First-principles data

r2SCAN meta-GGA predicts that AgGaS$_{2}$ (space group #21) has an E$_{form}$ of -0.62 eV atom⁻¹. In the lab, AgGaS2 (I-42d) shows a formation enthalpy of -302.8 kJ/mol (298 K, EMF).

r2SCAN+rVV10 gives K$_{3}$BP$_{2}$ (space group #14) an E$_{form}$ of -0.53 eV atom⁻¹.

r2SCAN+rVV10 predicts that KSbCl$_{2}$F$_{2}$ (space group #15) has an E$_{form}$ of -2.10 eV atom⁻¹.

r2SCAN meta-GGA gives CeNi$_{4}$Si (space group #65) an E$_{form}$ of -0.56 eV atom⁻¹.

r2SCAN+rVV10 predicts that NbWO2Br4 (space group Cm) has an E$_{form}$ of -1.49 eV atom⁻¹.

r2SCAN+D4 gives Bi$_{2}$S$_{2}$BrCl (space group #156) an E$_{form}$ of -0.69 eV atom⁻¹.

r2SCAN+rVV10 predicts that GeP$_{2}$ (space group #26) has an E$_{form}$ of 0.00 eV atom⁻¹.

r2SCAN meta-GGA gives NaHgAs (space group #129) an E$_{form}$ of -0.25 eV atom⁻¹.

DFT (PBEsol) predicts that NaBaAu$_{2}$Sb$_{2}$ (space group #164) has an E$_{form}$ of -0.60 eV atom⁻¹.

r2SCAN+rVV10 predicts that Na$_{2}$MgSnS$_{4}$ (space group #82) has an E$_{form}$ of -1.16 eV atom⁻¹.

rev-vdW-DF2 gives BaNiO3-type BaZrSe$_{3}$ an E$_{form}$ of -1.66 eV atom⁻¹.

r2SCAN+rVV10 predicts that Cs$_{2}$MnAuAs (space group #129) has an E$_{form}$ of -0.46 eV atom⁻¹.

r2SCAN+rVV10 predicts that Na$_{2}$H(OH) (space group #11) has an E$_{form}$ of -0.98 eV atom⁻¹.

r2SCAN meta-GGA predicts that TlPbSCl (space group #36) has an E$_{form}$ of -0.90 eV atom⁻¹.

r2SCAN+rVV10 gives NiPtTe2 (space group R3m) an E$_{form}$ of -0.24 eV atom⁻¹.

DFT (PBE) gives Hf$_{4}$Mo$_{3}$Pt (space group #229) an E$_{form}$ of -0.30 eV atom⁻¹.

r2SCAN meta-GGA predicts that double perovskite Ba$_{2}$InTaO$_{6}$ has an E$_{form}$ of -2.98 eV atom⁻¹.

r2SCAN meta-GGA gives Ba$_{5}$Zn$_{2}$Al$_{3}$Pb (space group #187) an E$_{form}$ of -0.42 eV atom⁻¹.

r2SCAN+rVV10 gives In$_{4}$Sn (space group #156) an E$_{form}$ of 0.04 eV atom⁻¹.

HSE06 hybrid DFT predicts that KNbN$_{2}$ (space group #61) has an E$_{form}$ of -0.86 eV atom⁻¹.

r2SCAN meta-GGA gives Ti2RhB2 (space group Cmmm) an E$_{form}$ of -0.97 eV atom⁻¹.

r2SCAN+rVV10 predicts that Ca2La4Ge2I7 (space group C2/m) has an E$_{form}$ of -1.56 eV atom⁻¹.

r2SCAN+rVV10 gives Be(N3)Cl (space group P2/c) an E$_{form}$ of -0.45 eV atom⁻¹.

r2SCAN meta-GGA gives ScZrInN (space group P-3m1) an E$_{form}$ of -1.28 eV atom⁻¹.